First-principles data

Compound, Space group, Case, Functional, Remark, Aluminum-27 nuclear quadrupole coupling eQV_zz/h [MHz], Spin-up minus spin-down electron count in the atom's Voronoi cell [electrons]
wurtzite AlN, P63mc, "Na on Al's site, charge +2, spin 1, about C3v symmetry, nucleus: Al with 4 N at 1.87 to 1.91 Å, 3.25 Å from the atom with the most spin, mean of 3 alike", r2SCAN on HSE06 geometries, the ground state is unsure; may be spin-contaminated, 5.15, 0.003
alpha-alumina, "R-3c, rhombohedral", "Zn_Al-Vac_O, charge +2, spin 1/2, about C1 symmetry, nucleus: Al with 6 O at 1.84 to 2.00 Å, 1.87 Å from the atom with the most spin", PBEsol on HSE06 geometries, -, 2.30, -0.001